Computed values

compound & space group & system & functional & remark & result \\
\hline
clean β-Si$_{3}$N$_{4}$(10$\bar{1}$0) surface & - & C atom (bonded to 3 H and Si; C-Si 1.86 Å) of intact adsorbed SiMe3Cl, coverage 0.76 per nm² & r2SCAN+rVV10 & at best metastable, as a reacted form is lower & bond length C-H 1.09 Å; height above the adsorbate-free surface's top heavy atom 5.2 Å \\
atomic N adsorbed on α-cristobalite SiO2(101) with 4.9 Si-H per nm² & - & coverage 0.61 per nm², reacted: NH (with H from the surface, on Si) & RPBE-D3//r2SCAN+rVV10 & not checked against measurements; other products may be lower & reactive adsorption energy from the gas (negative if exothermic) -3.69 eV \\
O vacancy with added 2 H near the interface of amorphous Al2O3 on ZnO(11-20) & - & 0.5 Å into the ZnO from interface 1 & DFT-HSE06 & one site in one model; not checked against measurements & binding energy (positive if bound) relative to 2 free H atoms (charge +2 before and after) 6.60 eV; binding energy (positive if bound) relative to 2 free H atoms (charge +1 before and after) 3.60 eV; binding energy (positive if bound) relative to 2 free H atoms (charge 0 before and after) 4.54 eV; binding energy (positive if bound) relative to 2 free H atoms (Fermi level at the CBM of ZnO) 5.80 eV \\
CH$_{3}$C(O)CHC(CH$_{2}$)O* → CH$_{2}$C(O)CHC(CH$_{2}$)O* + H* on Al/Ru-terminated RuAl(110) & - & - & RPBE//rev-vdW-DF2 & not checked against measurements & reaction energy (each species adsorbed separately) 0.04 eV \\
Ga on As's site near the interface of Al2O3 on cation-terminated In0.5Ga0.5As(001) & - & 4.7 Å into the In0.5Ga0.5As from interface 2, the lower cation-terminated (001) face of In0.5Ga0.5As against Al2O3, at a site bonded to 2 Ga + 2 In & DFT-HSE06 & one site in one model; one charge is only metastable; this method missed its lab check & transition level above valence band of In0.5Ga0.5As (-1/-2) 0.72 eV; transition level below conduction band of In0.5Ga0.5As (-1/-2) -0.20 eV; transition level above valence band of amorphous Al2O3 (-1/-2) 2.62 eV; transition level below conduction band of amorphous Al2O3 (-1/-2) 2.81 eV \\
Mo (molybdenum) & Im$\bar{3}$m & free-standing 1.18 nm thick (111) film, 13 atomic layers, with 5.8 N atoms/nm² adsorbed in an ordered layer on the top face, 300 K, current along [1-21] & PBEsol on rescaled r2SCAN geometries & not checked against measurements & ballistic conductance per width (Fermi level shifted by -0.2 eV) 8.61 G₀/nm; ballistic conductance per width (Fermi level shifted by -0.1 eV) 8.66 G₀/nm; ballistic conductance per width (Fermi level shifted by +0.1 eV) 5.81 G₀/nm; ballistic conductance per width (Fermi level shifted by +0.2 eV) 6.00 G₀/nm \\
monoclinic ZrO2 & P21/c & Nb on Zr's site, charge 0, spin 1/2, about C1 symmetry, nucleus: Nb with 7 O at 2.00 to 2.27 Å, part of the defect and with the most spin & PBEsol on HSE06 geometries & - & net spin on the atom (in its Voronoi cell) 0.658 electrons \\
polar orthorhombic (Pca21) Hf0.5Zr0.5O2 with Eu on 12.5% of the cation sites and compensating vacancies on 3.12% of the O sites & - & stress-free, one quasi-random Hf14Zr14Eu4O62 cell & DFT-PBEsol & not checked against measurements & mean optical permittivity 5.17 \\
clean AlAs(110) surface & - & reaction Te (adatom) + As (top layer) → Te (top layer) + As (adatom) (incorporation of an adatom), 1.36 nm² cell & r2SCAN+rVV10 & its k-points omit Γ, so the gap may be too wide & theoretical gap of the thin slab with its surface states (with Te as an adatom) 1.66 eV; theoretical gap of the thin slab with its surface states (with Te in the top layer, and the As atom that it displaced as an adatom nearby) 1.48 eV \\
AlH adspecies on the Al termination of Ni$_{2}$Al$_{3}$(10$\bar{1}$1) & - & - & optB88-vdW//rev-vdW-DF2 & the same calculation in rev-vdW-DF2 missed its lab check & formation energy (against Al(s) and H2(g)) -0.41 eV \\
a-GaZnO (Ga:Zn = 2:1) & - & Zn atom (with a share of the trapped electrons; neighbours O at 2.05, 2.05 and 2.09 Å; nearest metal Ga at 2.54 Å; 2.11 Å from the defect) at an O vacancy holding one H (charge -1; as H on metal; the missing O was bonded to 2 Ga and 2 Zn; nearest metals Ga at 1.8 Å, Zn at 2.1 Å, Zn at 2.1 Å, Ga at 2.4 Å and Ga at 3.3 Å) & HSE06 on r2SCAN geometries & such values missed their lab check; a learned potential made the glass; metals trap two of the electrons; includes a lasting rearrangement of the glass & quadrupole coupling C_Q of ⁶⁷Zn -13.5 MHz; field-gradient asymmetry η 0.46 \\
amorphous In-Ga-Zn-O (In:Ga:Zn = 3:2:1) & - & O atom (bonded to 3 In and 1 Ga; 3.13 Å from the defect) at interstitial H (charge -1; as H on metal; nearest metals In at 1.8 Å, Ga at 2.0 Å, Zn at 2.0 Å, Ga at 2.8 Å and Ga at 3.1 Å) & LAK on r2SCAN geometries & such values missed their lab check; a learned potential made the glass; usually not the lowest form at this charge & quadrupole coupling C_Q of ¹⁷O -1.59 MHz \\
Al(CH$_{3}$)$_{3}$ on acac-precovered Rh(111) (1.3 acac/nm²) & - & 1.57 nm² cell, acac: acetylacetonate & r2SCAN+rVV10//rev-vdW-DF2 & the same calculation in rev-vdW-DF2 missed its lab check on clean surfaces; the slab's lower magnetic state isn't used & adsorption energy (negative if bound) -2.58 eV \\
HfSiO4 & I41/amd & interstitial Br, in the lowest form on its migration path & DFT-HSE06 & a rival form or path lies close; not checked against measurements & lowest principal value of the elastic dipole (positive if it expands the crystal) (charge +1, Fermi level at the valence band top) 9.8 eV; middle principal value of the elastic dipole (positive if it expands the crystal) (charge +1, Fermi level at the valence band top) 25.6 eV; highest principal value of the elastic dipole (positive if it expands the crystal) (charge +1, Fermi level at the valence band top) 27.9 eV \\
[Ni(C$_{10}$H$_{12}$N$_{2}$O$_{8}$)(OH)]³⁻ trianion in the aqueous phase & - & octahedral, triplet, ligand bound by 2 amine N and 3 carboxyl O; ligand, in any protonation state: ethylenediaminetetraacetate & B3LYP-D4/C-PCM with no outer waters & - & shortest bond length from Ni to the ligand's carboxyl O 2.079 Å; longest bond length from Ni to the ligand's carboxyl O 2.144 Å; shortest bond length from Ni to the ligand's amine N 2.140 Å; longest bond length from Ni to the ligand's amine N 2.213 Å; bond length from Ni to hydroxide 2.016 Å \\
a-InZnO (In:Zn = 2:1) & - & O atom (bonded to 3 In and 1 Zn; 3.63 Å from the defect) at an O vacancy (charge 0; the missing O was bonded to 3 In and 1 Zn; nearest metals In at 1.7 Å, In at 2.2 Å, Zn at 2.3 Å, In at 2.7 Å and Zn at 3.4 Å) & DFT-r2SCAN & not checked against measurements; a learned potential made the glass; it may ionize in a larger cell; with the core hole its sign may differ & initial-state O 1s binding-energy shift (relative to its element's mean in the defect-free film) 0.14 eV; initial-state O 1s binding-energy shift (relative to the same atom without the defect) -0.20 eV \\